We ran optB88-vdW on AgCuAl2 in P3m1 (remark: doubtful) and found that its average DOS within approximately ±0.2 eV of the Fermi level is 0.275 states/eV per atom.